First-principles data

formula  space group  case  theory  min. optical phonon freq. at Γ (imag. as negative) [1/cm]
ordered Cs0.5Rb0.5HS  Pm  under biaxial strain of +0.75% in the (100) plane  r²SCAN  29.25